polar orthorhombic (Pca21) ZrO₂ with Gd on 3.12% of the cation sites and Nb on 3.12% of the cation sites (stress-free, one quasi-random Zr30GdNbO64 cell) was studied in DFT (LDA), where its tr(ε^S)/3 (static, relative) equals 25.0, its ε11^S (static, a = long axis) equals 21.7, its clamped static relative permittivity along b equals 27.4 and its static k value along the polar c axis at fixed strain equals 26.1. Within DFT-PBEsol, O-deficient, Al-doped monoclinic ZrO₂ (P21/c), 6.25% of cation sites holding Al and 1.56% of O sites empty for charge neutrality (stress-free, one quasi-random Zr30Al2O63 cell) is found to have a tr(ε^S)/3 (static, relative) of 19.9, an ε_min^S (static, smallest principal value) of 16.7, a middle principal static relative permittivity at fixed strain of 20.4 and a highest principal static relative permittivity at constant strain of 22.5. oxygen-deficient La-doped rutile TiO₂ (2 Ti-site La and 1 O vacancy in 12 f.u.) (lowest arrangement found, stress-free, space group P1, the ideal rutile cell's axes a ≤ b, single domain at 0 K and fixed strain) was studied in DFT (LDA) (remark: the same calculation in r2SCAN+rVV10 missed its lab check; the rutile cell is probably only metastable; the rutile cell is partly reconstructed; the rutile cell can't hold a distortion that may lower it; the cell is polar, so this may be a frozen ferroelectric's response; undoped rutile TiO2 comes out much too soft), where its avg. static dielectric constant κ equals 46.4, its static dielectric tensor component εaa equals 38.0, its static εr along b equals 59.9 and its static k value in the c direction equals 41.4. polar orthorhombic (Pca21) Hf₀.₅Zr₀.₅O₂ with Mg on 3.12% of the cation sites and W on 3.12% of the cation sites (stress-free, one quasi-random Hf15Zr15MgWO64 cell) was studied in DFT-HSE06, where its tr(ε^S)/3 (static, relative) equals 23.6, its ε11^S (static, a = long axis) equals 20.2, its clamped static relative permittivity along b equals 25.4 and its static k value along the polar c axis at fixed strain equals 25.4. Within DFT-PBEsol, Mg-doped tetragonal (P42/nmc) HfO₂ with Mg on 3.12% of cation sites and compensating vacancies on 1.56% of O sites (clamped to the polar phase's (111) plane at +1% biaxial strain, in its own lowest orientation, one quasi-random Hf31MgO63 cell) (remark: the same calculation in r2SCAN+rVV10 missed its lab check; the tetragonal cell is distorted, and is tetragonal only on average) is found to have a tr(ε^S)/3 (static, relative) of 35.1, an out-of-plane static dielectric constant (constant strain, fourfold axis ~55° from the surface normal) of 36.2, an ε_min^S (static, smallest principal value) of 20.7, a middle principal static relative permittivity at fixed strain of 35.7 and a highest principal static relative permittivity at constant strain of 48.9. Within DFT-HSE06, tetragonal (P42/nmc) Hf0.25Zr0.75O2 with Y on 12.5% of the cation sites and compensating vacancies on 3.12% of the O sites (stress-free, one quasi-random Zr21Hf7Y4O62 cell) (remark: the same calculation in r2SCAN+rVV10 missed its lab check; the tetragonal cell is distorted, and is tetragonal only on average) is found to have a tr(ε^S)/3 (static, relative) of 34.4, an ε_min^S (static, smallest principal value) of 27.7, a middle principal static relative permittivity at fixed strain of 33.6 and a highest principal static relative permittivity at constant strain of 41.8. Within r2SCAN+rVV10, tetragonal (P42/nmc) Hf0.5Zr0.5O2 with Y on 6.25% of the cation sites and compensating vacancies on 1.56% of the O sites (stress-free, one quasi-random Hf15Zr15Y2O63 cell) (remark: this method missed its lab check) is found to have a tr(ε^S)/3 (static, relative) of 46.2, an ε_min^S (static, smallest principal value) of 20.6, a middle principal static relative permittivity at fixed strain of 53.6 and a highest principal static relative permittivity at constant strain of 64.4. polar orthorhombic (Pca21) Hf₀.₅Zr₀.₅O₂ with Ga on 6.25% of the cation sites and Ta on 6.25% of the cation sites (stress-free, one quasi-random Hf14Zr14Ga2Ta2O64 cell) was studied in DFT-HSE06, where its tr(ε^S)/3 (static, relative) equals 24.0, its ε11^S (static, a = long axis) equals 19.7, its clamped static relative permittivity along b equals 26.5 and its static k value along the polar c axis at fixed strain equals 25.7. Be-doped tetragonal (P42/nmc) ZrO₂ with Be on 3.12% of cation sites and compensating vacancies on 1.56% of O sites (clamped to the polar phase's (111) plane at +2% biaxial strain, in its own lowest orientation, one quasi-random Zr31BeO63 cell) was studied in DFT-PBEsol (remark: the same calculation in r2SCAN+rVV10 missed its lab check; the tetragonal cell is distorted, and is tetragonal only on average), where its tr(ε^S)/3 (static, relative) equals 34.1, its out-of-plane static dielectric constant (constant strain, fourfold axis ~55° from the surface normal) equals 26.9, its ε_min^S (static, smallest principal value) equals 21.6, its middle principal static relative permittivity at fixed strain equals 32.0 and its highest principal static relative permittivity at constant strain equals 48.9. monoclinic (P21/c) HfO2 with Nd on 6.25% of the cation sites and compensating vacancies on 1.56% of the O sites (clamped to the polar phase's (001) plane at -2% biaxial strain, in its own lowest orientation, one quasi-random Hf30Nd2O63 cell) was studied in DFT-r2SCAN (remark: not checked against measurements), where its tr(ε^S)/3 (static, relative) equals 17.4, its static relative permittivity perpendicular to the film plane, strain held fixed, long axis along the normal and twofold axis lying in the plane equals 15.2, its mean high-frequency relative permittivity equals 4.57, its ε_min^S (static, smallest principal value) equals 14.9, its middle principal static relative permittivity at fixed strain equals 18.2 and its highest principal static relative permittivity at constant strain equals 19.1. tetragonal (P42/nmc) Hf₀.₅Zr₀.₅O₂ co-doped with 6.25 at.% Sc and 6.25 at.% Ta (cation basis) (stress-free, one quasi-random Hf14Zr14Sc2Ta2O64 cell) was studied in DFT-HSE06 (remark: the same calculation in r2SCAN+rVV10 missed its lab check), where its tr(ε^S)/3 (static, relative) equals 62.1, its ε_min^S (static, smallest principal value) equals 18.5, its middle principal static relative permittivity at fixed strain equals 77.6 and its highest principal static relative permittivity at constant strain equals 90.0. perovskite NaTaO3 ((001) film at -3% biaxial strain, space group Pna21, pseudocubic axes a ≤ b, single domain at 0 K and fixed strain) was studied in DFT-PBEsol (remark: the same calculation in r2SCAN+rVV10 missed its lab check; the cell is polar, so this may be a frozen ferroelectric's response; the soft mode is very sensitive to the pseudopotentials), where its avg. static dielectric constant κ equals 67.5, its zero-frequency dielectric constant for E ⊥ film plane equals 92.1, its static dielectric tensor component εaa equals 55.1, its static εr along b equals 55.1 and its static k value in the c direction equals 92.1. Within DFT (LDA), TiO₂ in its anatase form ((112) film at +0.5% biaxial strain, space group C2/c, the ideal anatase cell's axes a ≤ b, single domain at 0 K and fixed strain) (remark: the same calculation in r2SCAN+rVV10 missed its lab check) is found to have an avg. static dielectric constant κ of 45.4, a zero-frequency dielectric constant for E ⊥ film plane of 46.0, a static dielectric tensor component εaa of 54.2, a static εr along b of 54.2 and a static k value in the c direction of 27.8. La/F co-substituted tetragonal ZrO₂ of space group P42/nmc, with La on 12.5% of cation sites and F on 6.25% of anion sites (stress-free, one quasi-random Zr28La4O60F4 cell) was studied in DFT-HSE06 (remark: the same calculation in r2SCAN+rVV10 missed its lab check; the tetragonal cell is distorted, and is tetragonal only on average), where its tr(ε^S)/3 (static, relative) equals 38.2, its ε_min^S (static, smallest principal value) equals 22.4, its middle principal static relative permittivity at fixed strain equals 45.3 and its highest principal static relative permittivity at constant strain equals 47.0. Within DFT (LDA), the P21/c monoclinic phase of ZrO₂ with Ge dopants occupying 6.25% of cation sites (clamped to the polar phase's (001) plane at +2% biaxial strain, in its own lowest orientation, one quasi-random Zr30Ge2O64 cell) (remark: not checked against measurements) is found to have a tr(ε^S)/3 (static, relative) of 19.5, a static relative permittivity perpendicular to the film, strain fixed, long and twofold axes in-plane of 21.9, a mean high-frequency relative permittivity of 5.24, an ε_min^S (static, smallest principal value) of 16.7, a middle principal static relative permittivity at fixed strain of 19.9 and a highest principal static relative permittivity at constant strain of 21.9. O-deficient, Ga-doped monoclinic ZrO₂ (P21/c), 6.25% of cation sites holding Ga and 1.56% of O sites empty for charge neutrality (clamped to the polar phase's (001) plane at -2% biaxial strain, in its own lowest orientation, one quasi-random Zr30Ga2O63 cell) was studied in DFT-PBEsol (remark: not checked against measurements), where its tr(ε^S)/3 (static, relative) equals 19.8, its static relative permittivity perpendicular to the film plane, strain held fixed, long axis along the normal and twofold axis lying in the plane equals 17.0, its mean high-frequency relative permittivity equals 5.27, its ε_min^S (static, smallest principal value) equals 16.6, its middle principal static relative permittivity at fixed strain equals 20.9 and its highest principal static relative permittivity at constant strain equals 22.0. o-HfO₂ (Pca2₁, polar) ((111) film at +3% biaxial strain) was studied in r2SCAN+rVV10 (remark: not checked against measurements), where its tr(ε^S)/3 (static, relative) equals 25.2, its out-of-plane static dielectric constant at fixed strain equals 22.7, its mean high-frequency relative permittivity equals 4.71, its ε11^S (static, a = long axis) equals 20.4, its clamped static relative permittivity along b equals 27.7 and its static k value along the polar c axis at fixed strain equals 27.6. Within r2SCAN+rVV10 with PBEsol's Born charges and ε∞, anatase TiO2 with 2 Al for Ti and 1 O vacancy in 24 formula units (lowest arrangement found, stress-free, space group P2/m, the ideal anatase cell's axes a ≤ b, single domain at 0 K and fixed strain) (remark: this method missed its lab check) is found to have an avg. static dielectric constant κ of 39.7, a static dielectric tensor component εaa of 42.3, a static εr along b of 52.7 and a static k value in the c direction of 24.0. Within r2SCAN+rVV10, Nd-doped tetragonal (P42/nmc) Hf₀.₅Zr₀.₅O₂ with Nd on 18.8% of cation sites and compensating vacancies on 4.69% of O sites (stress-free, one quasi-random Hf13Zr13Nd6O61 cell) (remark: this method missed its lab check; the tetragonal cell is distorted, and is tetragonal only on average; the cell is held, and may deform if free; nearer to cubic than to tetragonal) is found to have a tr(ε^S)/3 (static, relative) of 32.9, an ε_min^S (static, smallest principal value) of 27.5, a middle principal static relative permittivity at fixed strain of 32.4 and a highest principal static relative permittivity at constant strain of 38.7. polar orthorhombic (Pca21) HfO2 with N on 3.12% of the anion sites and compensating vacancies on 1.56% of the O sites ((111) film at 0% biaxial strain, Hf32O61N2 cell) was studied in DFT-PBEsol (remark: not checked against measurements), where its tr(ε^S)/3 (static, relative) equals 22.2, its out-of-plane static dielectric constant at fixed strain equals 22.1, its mean high-frequency relative permittivity equals 5.21, its ε11^S (static, a = long axis) equals 20.1, its clamped static relative permittivity along b equals 23.8 and its static k value along the polar c axis at fixed strain equals 22.7. Sr-doped tetragonal (P42/nmc) Hf₀.₅Zr₀.₅O₂ with Sr on 6.25% of cation sites and compensating vacancies on 3.12% of O sites (clamped to the polar phase's (111) plane at 0% biaxial strain, in its own lowest orientation, one quasi-random Hf15Zr15Sr2O62 cell) was studied in DFT-r2SCAN (remark: the same calculation in r2SCAN+rVV10 missed its lab check; the tetragonal cell is distorted, and is tetragonal only on average), where its tr(ε^S)/3 (static, relative) equals 35.3, its out-of-plane static dielectric constant (constant strain, fourfold axis ~55° from the surface normal) equals 38.9, its ε_min^S (static, smallest principal value) equals 25.2, its middle principal static relative permittivity at fixed strain equals 38.2 and its highest principal static relative permittivity at constant strain equals 42.7. Within DFT-r2SCAN, tetragonal (P42/nmc) ZrO₂ co-doped with 6.25 at.% La and 6.25 at.% Ta (cation basis) (clamped to the polar phase's (001) plane at 0% biaxial strain, in its own lowest orientation, one quasi-random Zr28La2Ta2O64 cell) (remark: the same calculation in r2SCAN+rVV10 missed its lab check) is found to have a tr(ε^S)/3 (static, relative) of 56.0, a static κ normal to the film at fixed strain, in-plane fourfold axis of 80.7, an ε_min^S (static, smallest principal value) of 20.2, a middle principal static relative permittivity at fixed strain of 63.1 and a highest principal static relative permittivity at constant strain of 84.6. Within DFT (LDA), tetragonal (P42/nmc) Hf0.5Zr0.5O2 with N on 1.56% of the anion sites and F on 1.56% of the anion sites (stress-free, one quasi-random Hf16Zr16O62NF cell) (remark: the same calculation in r2SCAN+rVV10 missed its lab check; functionals disagree widely) is found to have a tr(ε^S)/3 (static, relative) of 47.9, an ε_min^S (static, smallest principal value) of 19.9, a middle principal static relative permittivity at fixed strain of 59.4 and a highest principal static relative permittivity at constant strain of 64.4. La-doped tetragonal (P42/nmc) HfO₂ with La on 6.25% of cation sites and compensating vacancies on 1.56% of O sites (clamped to the polar phase's (111) plane at -1% biaxial strain, in its own lowest orientation, one quasi-random Hf30La2O63 cell) was studied in DFT-r2SCAN (remark: the same calculation in r2SCAN+rVV10 missed its lab check; the tetragonal cell is distorted, and is tetragonal only on average), where its tr(ε^S)/3 (static, relative) equals 31.1, its out-of-plane static dielectric constant (constant strain, fourfold axis ~55° from the surface normal) equals 34.1, its ε_min^S (static, smallest principal value) equals 24.0, its middle principal static relative permittivity at fixed strain equals 31.1 and its highest principal static relative permittivity at constant strain equals 38.3.